With r²SCAN, we obtain for KNa4CuO2Se [P4/mmm, tetragonal] an average volume per atom of 20.7 Å³ per atom.
Calculations on Ga3BP3Sb [Amm2] with r2SCAN+D3(BJ) (remark: doubtful) yield a static k value of 11.8.
Calculations on Rb2KTlI4 [P2/m, monoclinic] ([100] axis strained by +2.4%, remaining dimensions unchanged) with r²SCAN yield a total energy per atom referenced to zero strain of 1.641 meV per atom and a σ (uniaxial, tension positive) of 0.450 GPa.
With r2SCAN+SOC, we obtain for Ag2HgGaF6 [C2/m, monoclinic] a DOS near EF (about ±0.2 eV) of 0.236 states/eV per atom.
With GGA-PBEsol, we obtain for SnZrCl6 [R-3, rhombohedral] an average electron effective mass of 0.64 m₀.
Calculations on ordered CdS0.4Se0.6 [R3m, rhombohedral] ((0001)-plane biaxial strain: +0.5%) with GGA-PBEsol yield an average volume per atom of 26.9 Å³ per atom.
Calculations on Y3AgZn3Si2 [P-62m, hexagonal] with PET-OMat-S (machine-learned potential) yield a ΔEf of -0.58 eV/atom.
With GGA-PBEsol, we obtain for InAl5P4As2 [P3m1] a hole effective mass (harmonic mean over directions) of 0.287 m₀, a Voigt–Reuss–Hill shear modulus of 40.38 GPa, an aggregate Young's modulus Y (VRH) of 103.3 GPa, a second-order elastic constant C11 of 139.2 GPa and a second-order elastic constant C12 of 50.61 GPa.
Calculations on Rb2BiSbO4 [C2] with DSH yield a calculated Eg of 4.21 eV.
Calculations on Li2CdTi6C3 [Cm] with HSE (remark: doubtful: the cells may be in different spin or electronic states, so their differences needn't come from the stated change) yield a DOS near EF (about ±0.4 eV) of 0.391 states/eV per atom.
Calculations on BaCu3O4 [Cmmm, orthorhombic] with GGA-PBEsol yield a lowest optical phonon frequency at Γ (imaginary shown as negative) of 104.1 cm^-1.
Calculations on ordered Mg0.5Zn0.5S0.25Te0.75 [Pmm2, orthorhombic] (+2% uniaxial strain parallel to [100]) with r²SCAN yield a cell length a of 4.373 angstrom, a lattice constant b of 8.695 angstrom, a c lattice constant of 6.015 angstrom, a density of 4.314 g/cm3, an average nearest-neighbor distance of 2.554 angstrom and a shortest S nearest-neighbour distance of 2.453 angstrom.
With r²SCAN, we obtain for Sr2CuInO3Te [P4/nmm, tetragonal] an average electron effective mass of 0.22 m₀.
Calculations on CsLiZnS2 [I-4m2, tetragonal] with GGA-PBEsol yield a static k value of 9.7.
Calculations on ordered Li0.5K0.5AlS2 [I-4, tetragonal] with PET-MAD-S 1.6 (machine-learned potential) yield a lowest optical phonon frequency at Γ (imaginary shown as negative) of 98.97 cm^-1.
Calculations on WC-type ZrS ((10-10)-plane biaxial strain: -1%) with GFN1-xTB (tight binding) (remark: without LO-TO splitting) yield a highest optical phonon frequency at Γ of 223 cm^-1.